DFT results

Calculations on the aqueous oxidation of the Ge-Si bond of Ge(SiH3)2(OH)-SiH3 (a cluster model of SiGe) by HO2⁻ (3 further explicit waters, etchant at 1 mol/L, multistep oxidation) with LC-ωPBE-D3(BJ)/SMD//B3LYP-D4 (remark: this method missed its lab check) yield a Gibbs energy of the reactant complex relative to the separated reactants (25 °C) of 8.3 kJ/mol, a Gibbs energy of the first transition state relative to the separated reactants (Si-O forms, 25 °C) of 27.6 kJ/mol, a Gibbs energy of the first intermediate relative to the separated reactants (with the bond whole, 25 °C) of 10.9 kJ/mol, a Gibbs energy of the second transition state relative to the separated reactants (Ge-Si breaks, 25 °C) of 49.5 kJ/mol, a Gibbs energy of the second intermediate relative to the separated reactants (with the bond broken and nothing in its place, 25 °C) of 19.6 kJ/mol and a Gibbs energy of the third transition state relative to the separated reactants (Ge-O forms and O-O breaks, 25 °C) of 76.8 kJ/mol.
With LC-ωPBE-D3(BJ)/SMD//B3LYP-D4, we obtain for Ge–Ge bond cleavage in Ge(GeH3)(OH)2-GeH3 (Ge cluster model) by H2O, assisted by HF, in aqueous solution (3 further explicit waters, etchant at 1 mol/L, direct path with no adduct) (remark: this method missed its lab check) a Gibbs energy of the reactant complex relative to the separated reactants (25 °C) of 18.2 kJ/mol, a Gibbs energy of the first transition state relative to the separated reactants (Ge-O forms, Ge-Ge breaks and 3 H transfers, 25 °C) of 158.3 kJ/mol, a Gibbs energy of the intermediate relative to the separated reactants (with the bond broken and a new group on the center, 25 °C) of 153.4 kJ/mol, a Gibbs energy of the second transition state relative to the separated reactants (2 H transfers, 25 °C) of 160.6 kJ/mol and a Gibbs energy of the product complex relative to the separated reactants (25 °C) of 11.8 kJ/mol.
With ωB97M-V/C-PCM//B3LYP-D4, we obtain for Zr–O bond cleavage in Zr(OH)3-OZr(OH)3 (a cluster model of ZrO2) by HF in aqueous solution (3 further explicit waters, etchant at 1 mol/L, a path on which the metal first binds the new group) (remark: this method missed its lab check; includes the metal's uptake of water; the metal may hold too few waters; forms with a further bridge, which can be much lower, were left out) a Gibbs energy of the reactant complex relative to the separated reactants (25 °C) of -88.9 kJ/mol, a Gibbs energy of the first transition state relative to the separated reactants (Zr-F forms, 25 °C) of -76.4 kJ/mol, a Gibbs energy of the intermediate relative to the separated reactants (with the bond whole and a new group other than water on the metal, 25 °C) of -175.9 kJ/mol, a Gibbs energy of the second transition state relative to the separated reactants (Zr-O breaks, 25 °C) of -109.7 kJ/mol and a Gibbs energy of the product complex relative to the separated reactants (25 °C) of -131.2 kJ/mol.
With ωB97M-V/SMD//B3LYP-D4, we obtain for the aqueous cleavage of the Zr-N bond of ZrF3-NHZr(OH)3 (a cluster model of the oxidised surface of a nitride of Zr) by F⁻ (3 further explicit waters, etchant at 1 mol/L, a path on which the metal first binds the new group) (remark: this method missed its lab check; includes the metal's uptake of water; the metal may hold too few waters; forms with a further bridge, which can be much lower, were left out) a Gibbs energy of the reactant complex relative to the separated reactants (25 °C) of -143.4 kJ/mol, a Gibbs energy of the first transition state relative to the separated reactants (Zr-F forms, 25 °C) of -129.0 kJ/mol, a Gibbs energy of the intermediate relative to the separated reactants (with the bond whole and a new group other than water on the metal, 25 °C) of -207.6 kJ/mol, a Gibbs energy of the second transition state relative to the separated reactants (Zr-N breaks, 25 °C) of -123.6 kJ/mol and a Gibbs energy of the product complex relative to the separated reactants (25 °C) of -224.4 kJ/mol.